{"formula": "Mn2GaAlSi2", "sg": "P4mm, No. 99", "case": "(102) surface plane, without spin polarization", "xc": "r2SCAN", "remark": "may be polar", "surface energy [J/m²]": 2.25}
{"formula": "Ca2Ti3N5", "sg": "R-3m", "xc": "r2SCAN", "bulk modulus [GPa]": 210}
{"formula": "Cu2Hg3Ga2S2Cl6", "sg": "P-1, No. 2", "case": "(011) surface plane", "xc": "r2SCAN", "surface energy [J/m²]": 0.09}
{"formula": "RbBiS2", "sg": "R-3m", "xc": "r2SCAN", "energy of formation [eV per atom]": -0.91}
{"formula": "Co5Si2B", "sg": "I4/mcm, No. 140", "xc": "r2SCAN", "density [g/cm³]": 7.58, "energy above competing phases [meV/atom]": 28, "cohesive energy [eV/atom]": 5.16, "states at Fermi level [per eV per atom]": 0.45}
{"formula": "TiV6O8F6", "sg": "C2/m, No. 12", "xc": "r2SCAN", "volume [Å³ per atom]": 12.4}
{"formula": "HfTiO4", "sg": "I-4m2, No. 119", "xc": "r2SCAN", "net moment [μB per atom]": 0.00}
{"formula": "ZnS", "sg": "Pa-3, No. 205", "xc": "HSE06", "theoretical band gap [eV]": 2.31, "observed": "ZnS (β, F-43m): band gap 3.6 eV (0 K)"}